First-principles data

Compound & System & Theory & Remark & Result \\
\hline
amorphous HfO2 with 6.7 OH per nm² & reaction [C6H4FN]H* + Hf(NMe2)4 → [C6H4FN]Hf(NMe2)3* + HNMe2 (Hf(NMe2)4 = tetrakis(dimethylamido)hafnium) at a full inhibitor layer of FC6H4NH2 (bound by FC6H4NH2 + OH* → C6H5NF* + H2O; 3.3 per nm²), 1.19 nm² cell, gas at 10 Pa & transition-state theory on r2SCAN+rVV10 & not checked against measurements; an unconfirmed saddle; one patch of a glass that a learned potential made; other bonds change too; with estimated vibrations & log10 of the attempt frequency for reaction from the adsorbed state in s⁻¹ at 250 °C 11.0; common logarithm of the forward reaction rate coefficient (per second, from the adsorbed state) at 250 °C 1.2 \\
clean (110) facet of W & reaction [C4H9S]* + HfCp(NMe2)3 → NMe2* + [C4H9S]Hf(C5H5)(NMe2)2 (HfCp(NMe2)3 = (cyclopentadienyl)tris(dimethylamido)hafnium) at a full inhibitor layer of butanethiol (bound by BuSH → C4H9S* + ½ H2; 6.1 per nm²), less one molecule per cell,, 1.48 nm² cell, gas at 10 Pa & transition-state theory on r2SCAN+rVV10 & not checked against measurements; from a constrained structure, not a true saddle; the reference layer relaxed to a lower form; with estimated vibrations & log10 of the attempt frequency for reaction from the adsorbed state in s⁻¹ at 250 °C 8.2; common logarithm of the forward reaction rate coefficient (per second, from the adsorbed state) at 250 °C -63.0 \\
TiN (100), bare & reaction [C4H10Si]H* + MoCl5 → [C4H10Si]MoCl4* + HCl at a full inhibitor layer of butylsilane (bound by SiH3(nBu) → SiC4H11* + ½ H2; 5.6 per nm²), 1.78 nm² cell, gas at 10 Pa & transition-state theory on r2SCAN+rVV10 & not checked against measurements; a higher saddle may lie on the way; an unconfirmed saddle; other bonds change too; with estimated vibrations & log10 of the attempt frequency for reaction from the adsorbed state in s⁻¹ at 400 °C 10.8 \\
bare Cu(111) & reaction Ru(EtCp)2 → Ru(EtCp)* + EtCp* (Ru(EtCp)2 = bis(ethylcyclopentadienyl)ruthenium) at a full inhibitor layer of 1,2-ethanedithiol (bound by ethanedithiol → C2H5S2* + ½ H2; 6.1 per nm²), 1.48 nm² cell, gas at 10 Pa & transition-state theory on r2SCAN+rVV10 & not checked against measurements; a surface atom is drawn up, over an unknown barrier; from a constrained structure, not a true saddle; with estimated vibrations & log10 of the attempt frequency for reaction from the adsorbed state in s⁻¹ at 250 °C 13.9; common logarithm of the forward reaction rate coefficient (per second, from the adsorbed state) at 250 °C -17.1 \\
bare Ru(0001) & reaction HfCp(NMe2)3 → Hf(C5H5)(NMe2)2* + NMe2* (HfCp(NMe2)3 = (cyclopentadienyl)tris(dimethylamido)hafnium) at a full inhibitor layer of octylphosphonic acid (bound by OctPO3H2 → PC8H18O3* + ½ H2; 5.7 per nm²), 1.57 nm² cell, gas at 10 Pa & transition-state theory on r2SCAN+rVV10 & not checked against measurements; a surface atom is drawn up, over an unknown barrier; from a constrained structure, not a true saddle; with estimated vibrations & log10 of the attempt frequency for reaction from the adsorbed state in s⁻¹ at 250 °C 8.4; common logarithm of the forward reaction rate coefficient (per second, from the adsorbed state) at 250 °C -91.5 \\
a-SiO2 with an OH site density of 4.1 sites/nm² & reaction O-H* + MoCl5 → O-MoCl4* + HCl at a full inhibitor layer of benzoic acid (bound by PhCOOH + OH* → C7H5O2* + H2O; 3.4 per nm²), 1.45 nm² cell, gas at 10 Pa & transition-state theory on r2SCAN+rVV10 & not checked against measurements; a higher saddle may lie on the way; one patch of a glass that a learned potential made; the slab has a lower form; with estimated vibrations & log10 of the attempt frequency for reaction from the adsorbed state in s⁻¹ at 400 °C 12.2; common logarithm of the forward reaction rate coefficient (per second, from the adsorbed state) at 400 °C -10.0 \\